- CrI3 [No. 162], neutral Cr monovacancy (V_Cr), calculated in a cell of 24 atoms: MS1 net spin moment of the cell 12 μB, largest spin moment on one atom 3.041 μB
- Mg14YSc [No. 123], neutral Y antisite on the Sc site (Y_Sc), calculated in a cell of 64 atoms: r2SCAN density of states within about 0.4 eV of the Fermi level 0.470 states/eV per atom
- SrAsH [P21/m]: PET-OMat-S (machine-learned potential) (remark: without LO-TO splitting) top optical phonon 1884 cm⁻¹
- LiNbOsSn [No. 216]: PET-MAD-S 1.6 (machine-learned potential) (remark: without LO-TO splitting) top optical phonon 372 cm⁻¹